Computed values

When neutral H$_{i}$ in cabriite (CuPd$_2$Sn) (supercell size: 32 atoms, reference: pure elements) is calculated with DFT-PBEsol, the ΔE$_f$ is -0.13 eV. We ran DFT-HSE06 on tetragonal AlCa$_4$Sn$_3$ (I4/mcm) and found that its near-Fermi-level density of states (DOS, window half-width ≈ 0.4 eV) is 0.186 states/eV per atom.